Computed values

formula & space group & case & theory & remark & result \\
\hline
(001) Mo3Al2C surface & P4132, no. 213 & film thickness 6.8 Å & r²SCAN+SOC & - & electronic DOS in a window of about ±0.2 eV centered on the Fermi energy 0.630 states/eV per atom \\
Mn3FeAl4 & P4/mmm & Os substituting for Fe, 1 in 4 & DFT-r2SCAN & doubtful & electronic DOS in a window of about ±0.4 eV centered on the Fermi energy 0.648 states/eV per atom; spin polarization ratio near the Fermi energy -32.83 %; net spin magnetic moment per cell 32.43 μB; highest spin magnetic moment among all atomic sites 2.823 μB \\
ZrPt7Ge2 & I4/mmm, no. 139 & - & MACE-MPA-0 (machine-learned potential) & - & C44 65.26 GPa; Poisson's ratio (Hill) 0.362; aggregate compressional wave velocity VP 4.128 km s⁻¹; transverse sound velocity vt of the polycrystalline aggregate 1.922 km s⁻¹; Debye characteristic temperature from elastic data 252.0 K \\
InCoF6 & R-3, no. 148 & - & DFT-HSE06 & - & highest spin magnetic moment among all atomic sites 3.337 μB \\
MgZrPtAg & F-43m, no. 216 & - & DFT (LDA) & doubtful: it includes the strain energy of another functional's geometry & formation energy from the elements -0.6 eV/atom \\
MgCdZn2O4 & Cmmm & N substituting for O (next to 2 Cd, 2 Mg and 2 Zn), 1 in 16 & PBE0 & doubtful & theoretical largest gap near EF 1.987 eV \\
Y4SnSbSeS & P2/m & - & DFT-HSE06 & - & electronic DOS in a window of about ±0.4 eV centered on the Fermi energy 0.253 states/eV per atom; Hill shear modulus 43.34 GPa; isotropic Young's modulus in the Voigt–Reuss–Hill (VRH) scheme 107.4 GPa; frequency of the highest optical mode at Γ in the computed cell 224.5 cm-1; mixing energy relative to Y4SnSbSe2 and Y4SnSbS2 in the P2/m structure 0.969 meV/atom; Poisson's ratio (Hill) 0.239 \\
(100) Co4Ni3 surface & Immm, no. 71 & film thickness 6.1 Å & vdW-DF2 & - & theoretical electronic band gap 0.0 eV \\
Ba2N6BrCl & Pm, no. 6 & - & mBEEF & - & energy at which optical absorption first reaches 10 per micrometre 5.009 eV; reflectance at 589 nm 9.814 %; index of refraction n for 589 nm light 1.912; k at 589 nm 0.000; index of refraction n for 193 nm light 0.925; k at 193 nm 0.974 \\
beta-iron disilicide & - & Bi-for-Si substitution (BiSi) (site 1 of 2), on 1 of 16 sublattice sites & BEEF-vdW & doubtful: the moment doesn't fit the electron count, so bands are partly filled on this k-mesh & net spin magnetic moment per cell 0.859 μB; highest spin magnetic moment among all atomic sites 0.293 μB \\
(11-20) Zr2NiP2 surface & P63/mmc, no. 194 & film thickness 3.7 Å & MACE-MPA-0 (machine-learned potential) & - & γ_surf 1.8 J m-2 \\
CdSn2S3 & Imm2, no. 44 & - & mBEEF & - & theoretical smallest direct gap 0.975 eV \\
(110) CrPd4 surface & I4/m, no. 87 & film thickness 12.9 Å & MACE-MPA-0 (machine-learned potential) & not the ground state & γ_surf 1.7 J m-2 \\
AlGa5Si6P6 & Cm, no. 8 & - & r²SCAN+D4 & doubtful & electron effective mass 0.34 mₑ \\
Pt (platinum) & - & substitutional Fe impurity (FePt), on 1 of 27 sublattice sites & DFT-PBEsol & doubtful & electronic DOS in a window of about ±0.4 eV centered on the Fermi energy 1.368 states/eV per atom; net spin magnetic moment per cell 5.299 μB \\
Zr2TiCo3Cu6 & Fmmm, no. 69 & - & BEEF-vdW & - & electronic DOS in a window of about ±0.4 eV centered on the Fermi energy 0.431 states/eV per atom; mixing energy relative to ZrCoCu2 and TiCoCu2 in the I4/mmm structure 8.242 meV/atom \\